compound; symmetry; functional; formation energy [eV/atom]
half-Heusler MnPtSn; F-43m; vdW-DF3-opt2; -0.27